Calculations on the gas-phase dissociation Y(iPr)Cl2⁻ → YCl2⁻ + iPr with ωB97M-V//ωB97X-D3(BJ) (remark: not checked against measurements) yield a dissociation energy at 0 K of 2.01 eV.
Calculations on the gas-phase dissociation RuH(iPr-amd)(CO)2⁻ → RuH(CO)2 + iPr-amd⁻ (iPr-amd: N,N'-diisopropylacetamidinato) with ωB97M-V//ωB97X-D3(BJ) (remark: not checked against measurements) yield a dissociation energy at 0 K of 3.03 eV.
With ωB97M-V//ωB97X-D3(BJ), we obtain for the gas-phase dissociation AlMe2(iPr-amd)⁻ → AlMe2 + iPr-amd⁻ (iPr-amd: N,N'-diisopropylacetamidinato) (remark: not checked against measurements; the ion is at best metastable; a dipole-bound anion wouldn't show in this basis) a dissociation energy at 0 K of 2.77 eV.
With ωB97M-V//ωB97X-D3(BJ), we obtain for the gas-phase dissociation Sc(iPr)Cl2⁺ (rearranged) → ScCl2⁺ + iPr (remark: not checked against measurements) a dissociation energy at 0 K of 1.82 eV.
Calculations on the gas-phase dissociation GaMe3(thf)⁻ (in loosely held pieces) → GaMe2(thf)⁻ (as loosely held pieces) + CH3 (thf: tetrahydrofuran) with ωB97M-V//ωB97X-D3(BJ) (remark: not checked against measurements; the ion is at best metastable; a dipole-bound anion wouldn't show in this basis) yield a dissociation energy at 0 K of 2.04 eV.
Calculations on the gas-phase dissociation LaCp2H⁻ → LaCp2⁻ + H with ωB97M-V//ωB97X-D3(BJ) (remark: not checked against measurements; a ground state's spin is unsure; spin-contaminated) yield a dissociation energy at 0 K of 3.02 eV.
With ωB97M-V//ωB97X-D3(BJ), we obtain for the gas-phase dissociation NbF4(NEtMe)⁺ → NbF4 + NEtMe⁺ (rearranged) (remark: not checked against measurements; the ion is at best metastable) a dissociation energy at 0 K of -0.56 eV.
With ωB97M-V//ωB97X-D3(BJ), we obtain for the gas-phase dissociation S(NHMe)(NEtMe)⁻ (in loosely held pieces) → S(NHMe) + NEtMe⁻ (remark: not checked against measurements; the ion is at best metastable) a dissociation energy at 0 K of 1.00 eV.